Formula	Symmetry	Case	Theory	Remark	γ<sub>surf</sub> [J/m^2]
AgInSnSe<sub>4</sub>(121) surface	I-4	-	r2SCAN+rVV10	may be polar	0.59
LaRh<sub>6</sub>Ge<sub>4</sub>(11-21) surface	P-6m2	-	r2SCAN	-	1.71
In<sub>3</sub>GaAs<sub>4</sub>(100) surface	P-43m	-	r2SCAN+rVV10	-	0.47
Na2HfSi2O7	P-1	(121) surface	r2SCAN	-	1.16
Zr<sub>6</sub>N(0001) surface	P-31m	-	r2SCAN	-	1.86
Fe<sub>8</sub>Al<sub>3</sub>(11-20) surface	R-3m	-	r2SCAN	-	2.07
Ba<sub>3</sub>Ca<sub>2</sub>Si<sub>2</sub>N<sub>6</sub>(11-2) surface	C2/c	-	r2SCAN	-	0.88
Nd<sub>2</sub>Rh<sub>4</sub>Sn<sub>3</sub>(101) surface	Cmce	-	r2SCAN	-	1.13